DFT results

Calculations on amorphous Mo72Si18N10 (melt-quenched) with r2SCAN on PBEsol geometries (remark: a learned potential made the glass) yield an approximate Mo contribution to the projected density of states at the Fermi level of 97 %, an approximate Si contribution to the projected density of states at the Fermi level of 2 % and an approximate N contribution to the projected density of states at the Fermi level of 1 %.
Calculations on amorphous Mo60N15O25 (a-Mo60N15O25) (generated by melt quenching) with r2SCAN on PBEsol geometries (remark: a learned potential made the glass) yield an approximate Mo contribution to the projected density of states at the Fermi level of 93 %, an approximate N contribution to the projected density of states at the Fermi level of 3 % and an approximate O contribution to the projected density of states at the Fermi level of 5 %.
With r2SCAN on PBEsol geometries, we obtain for amorphous Ta48Al12N40 (melt-quenched) (remark: a learned potential made the glass) an approximate Ta contribution to the projected density of states at the Fermi level of 89 %, an approximate Al contribution to the projected density of states at the Fermi level of 2 % and an approximate N contribution to the projected density of states at the Fermi level of 10 %.
With r2SCAN on PBEsol geometries, we obtain for amorphous Mo30Si45C25 (a-Mo30Si45C25) (generated by melt quenching) (remark: some light atoms bonded to each other; a learned potential made the glass) an approximate Mo contribution to the projected density of states at the Fermi level of 82 %, an approximate Si contribution to the projected density of states at the Fermi level of 11 % and an approximate C contribution to the projected density of states at the Fermi level of 7 %.